DFT results

crystal & space group & case & functional & remark & result \\
\hline
C₁₁H₇AuIN & #2 & at 4 GPa & HSE03 & - & calculated VBM–CBM gap 2.75 eV \\
PtNb & #62 & - & r2SCAN & - & softest optical mode frequency at q = 0 (negative if unstable) 35.82 cm-1 \\
Co₃PtNbTa & #160 & - & r2SCAN & doubtful: the cells may be in different spin or electronic states, so their differences needn't come from the stated change & calculated density 13.32 g/cm3; average distance from each atom to its closest neighbor 2.529 Å; cell length c 12.26 Å; mean Pt-site bond distance (CN = 6) 2.464 Å \\
Pt₄ZrS₇Se₃ & #156 & - & r²SCAN+rVV10 & - & average volume per atom 20.1 Å³/atom \\
Co3Sn2AgIn2 & R3m & - & HSE06 & doubtful: the cell isn't fully relaxed & average volume per atom 19.2 Å³/atom \\
Al₄Ga₂N₅P & #156 & - & HSE06 & doubtful: it includes the strain energy of another functional's geometry & formation enthalpy -0.94 eV atom⁻¹ \\
PtU₂C₂ & #139 & - & PBEsol & - & magnetization M 0.46 μB/atom \\
Pt₆NiCu & #139 & - & MACE-MPA-0 (machine-learned potential) & - & formation enthalpy -0.06 eV atom⁻¹ \\